Calculated properties

- Pb2ZrGeO6 (I4mm), N atom occupying an O lattice site (site 3 of 3), doped with 8.33% nitrogen: DFT (PBE) net spin moment of the cell 1 μB, largest spin moment on one atom 0.863 μB
- WMoO6 (P4mm), vanadium atom occupying a W lattice site, 1 in every 4 substituted: vdW-DF-C09 (remark: doubtful: the cell's symmetry or starting geometry may have kept it from a lower structure) net spin moment of the cell 0.105 μB, largest spin moment on one atom 0.010 μB
- SiC7 (P-42m), neutral Si vacancy defect, 32-atom supercell at -1% (001) epitaxial strain: DFT (PBE) net spin moment of the cell 2 μB, largest spin moment on one atom 0.264 μB
- tetragonal perovskite BaTiO3, neutral Ti on the Ba site, 40-atom simulation cell: DFT (PBEsol) (remark: doubtful: the moment doesn't fit the electron count, so bands are partly filled on this k-mesh) net spin moment of the cell 1.042 μB, largest spin moment on one atom 0.778 μB
- In2Ga3AlAs6 (P3m1), neutral Cu interstitial, 36-atom cell: DFT-LDA (remark: doubtful) net spin moment of the cell 0.000 μB, largest spin moment on one atom 0.000 μB
- AlBAsSb (R3m), neutral As vacancy defect, 28-atom simulation cell: DFT (PBE) net spin moment of the cell 0.996 μB, largest spin moment on one atom 0.241 μB
- β-Ge3N4 (P63/m), B substituting for Ge, 1 in 12: DFT (PBEsol) (remark: doubtful) net spin moment of the cell 0.307 μB, largest spin moment on one atom 0.093 μB
- InAs (P3m1), neutral In vacancy defect, 36-atom simulation cell: r²SCAN+D3(BJ) (remark: doubtful: the moment doesn't fit the electron count, so bands are partly filled on this k-mesh) net spin moment of the cell 0.869 μB, largest spin moment on one atom 0.073 μB
- SnGeSi2O8 (C2/m), neutral Si vacancy, 36-atom cell: DFT (PBEsol) (remark: doubtful: the moment doesn't fit the electron count, so bands are partly filled on this k-mesh) net spin moment of the cell 3.786 μB, largest spin moment on one atom 0.484 μB
- MgTaNbO6 (P-42_1m), W atom occupying a Nb lattice site, 1 in every 4 substituted: DFT (r2SCAN) net spin moment of the cell 1 μB
- GeSi2O6 (C2), neutral Si vacancy, 36-atom cell: DFT (PBE) (remark: doubtful: the moment doesn't fit the electron count, so bands are partly filled on this k-mesh) net spin moment of the cell 2.997 μB, largest spin moment on one atom 0.821 μB
- InGa3N4 (P3m1), neutral N vacancy defect (site 1 of 4), 32-atom simulation cell: DFT (PBEsol) (remark: doubtful) net spin moment of the cell 0.132 μB, largest spin moment on one atom 0.014 μB
- WMo3Se8 (Pmm2), neutral Se on the Mo site (site 1 of 3), 24-atom simulation cell: rev-vdW-DF2 (remark: doubtful: the moment doesn't fit the electron count, so bands are partly filled on this k-mesh) net spin moment of the cell 0.611 μB, largest spin moment on one atom 0.185 μB
- MgNiTi2O6 (R3), neutral Ti on the Ni site, 40-atom simulation cell: mBJ net spin moment of the cell 8 μB, largest spin moment on one atom 1.782 μB
- In3Al4P4As3 (Cm), Te substituting for As (site 3 of 3), 1 in 9: DFT (PBE) (remark: doubtful) net spin moment of the cell 0.331 μB, largest spin moment on one atom 0.015 μB
- GeSi2N4 (Cc), B atom occupying a Si lattice site (site 2 of 2), 1 in every 8 substituted: DFT (PBE) net spin moment of the cell 1 μB, largest spin moment on one atom 0.140 μB